Calculated properties

Crystal, Case, Functional, Remark, Standard-state Gibbs free energy change (25 °C) [kJ/mol]
"the aqueous conversion of [Co(H3SiO4)(OH)(H2O)4]⁺ (octahedral, singlet, ligand bound by 1 O, protonated at O ×3) to [Co(H3SiO4)(OH)(H2O)3]⁺ (trigonal bipyramidal, quintet, ligand bound by 1 O, protonated at O ×3)", "balanced by liquid water; ligand, in any protonation state: silicate", LC-ωPBE-D3(BJ)/SMD//B3LYP-D4 with no outer waters, not checked against measurements, 1.2
"aqueous conversion of [La(HSO4)(H2O)7]²⁺ (square antiprismatic, singlet, ligand bound by 1 sulfuryl O, protonated at sulfuryl O) to [La(HSO4)(H2O)8]²⁺ (capped square antiprismatic, singlet, ligand bound by 1 sulfuryl OH, protonated at coordinated sulfuryl O)", "balanced by liquid water; ligand, in any protonation state: sulfate", PBE0-D3(BJ)/SMD//B3LYP-D4 with no outer waters, not checked against measurements, 22.1
"the aqueous conversion of [Cu(C7H6N2)(H2O)5]²⁺ (octahedral, doublet, ligand bound by 1 ring N, protonated at ring N) to [Cu(C7H6N2)(H2O)4]²⁺ (square pyramidal, doublet, ligand bound by 1 ring N, protonated at ring N)", "balanced by liquid water; ligand, in any protonation state: benzimidazole", PBE0-D3(BJ)/SMD//B3LYP-D4 with no outer waters, not checked against measurements, -0.3
"aqueous conversion of [WO2(C4H4O5)(OH)]⁻ (distorted octahedral, singlet, ligand bound by 1 alcohol O and 2 carboxyl O, protonated at carboxyl O) to [WO2(C4H4O5)(OH)]⁻ (trigonal bipyramidal, singlet, ligand bound by 1 alcohol O and 1 carboxyl O, protonated at carboxyl O)", "ligand, in any protonation state: L-malate", LC-ωPBE-D3(BJ)/SMD//B3LYP-D4 with no outer waters, not checked against measurements, 9.4
"aqueous conversion of [Pb(H3SiO4)2(H2O)2] (distorted seesaw, singlet, ligand bound by 2 O, protonated at O ×6) to [Pb(H3SiO4)2(H2O)] (trigonal pyramidal, singlet, ligand bound by 2 O, protonated at O ×6)", "balanced by liquid water; ligand, in any protonation state: silicate", r2SCAN-D4/SMD//B3LYP-D4 with no outer waters, not checked against measurements, -8.7
"aqueous conversion of [Sc(C2O4)2(H2O)3]⁻ (pentagonal bipyramidal, singlet, ligand bound by 4 carboxyl O) to [Sc(C2O4)2(H2O)4]⁻ (square antiprismatic, singlet, ligand bound by 4 carboxyl O)", "balanced by liquid water; ligand, in any protonation state: oxalate", ωB97M-V/SMD//B3LYP-D4 with 12 explicit outer waters and a learned potential's vibrations, not checked against measurements; unsure by about 10 kJ/mol, 4.0
"the aqueous conversion of [Cu(C8H4O4)(H2O)5] (octahedral, doublet, ligand bound by 1 carboxyl O) to [Cu(C8H4O4)(H2O)2] (square planar, doublet, ligand bound by 2 carboxyl O)", "balanced by liquid water; ligand, in any protonation state: phthalate", ωB97M-V/SMD//B3LYP-D4 with no outer waters, not checked against measurements, -4.3
"the aqueous conversion of [Ru(NH3)2(H2O)4]⁴⁺ (octahedral, triplet) to [Ru(NH3)2(H2O)5]⁴⁺ (capped trigonal prismatic, singlet)", balanced by liquid water, PBE0-D3(BJ)/SMD//B3LYP-D4 with no outer waters, not checked against measurements, 55.4
"aqueous conversion of [Ge(H3SiO4)(H2O)3]⁺ (seesaw, singlet, ligand bound by 1 O, protonated at O ×3) to [Ge(H3SiO4)(H2O)2]⁺ (trigonal pyramidal, singlet, ligand bound by 1 O, protonated at O ×3)", "balanced by liquid water; ligand, in any protonation state: silicate", LC-ωPBE-D3(BJ)/SMD//B3LYP-D4 with no outer waters, not checked against measurements, -8.4
"the aqueous conversion of [Mn(C2H8N2)2(H2O)2]²⁺ (octahedral, sextet, ligand bound by 4 amine N) to [Mn(C2H8N2)2(H2O)]²⁺ (trigonal bipyramidal, sextet, ligand bound by 4 amine N)", "balanced by liquid water; ligand, in any protonation state: ethylenediamine", ωB97M-V/SMD//B3LYP-D4 with no outer waters, not checked against measurements, 10.6
"the aqueous conversion of [Co(NO3)(OH)(H2O)4]⁺ (octahedral, singlet, ligand bound by 1 O) to [Co(NO3)(OH)(H2O)3]⁺ (octahedral, quintet, ligand bound by 2 O)", "balanced by liquid water; ligand, in any protonation state: nitrate", LC-ωPBE-D3(BJ)/SMD//B3LYP-D4 with no outer waters, "not checked against measurements; a closed shell was kept, though an open one is lower", -9.0
"aqueous conversion of [Cu(NH2OH)3]⁺ (trigonal planar, singlet, ligand bound by 3 amine N, protonated at O on N ×3) to [Cu(NH2OH)3]⁺ (T-shaped, singlet, ligand bound by 3 amine N, protonated at O on N ×3)", "ligand, in any protonation state: hydroxylamine", ωB97M-V/SMD//B3LYP-D4 with 12 explicit outer waters and a learned potential's vibrations, not checked against measurements; unsure by about 10 kJ/mol; a species may have a lower form, 5.0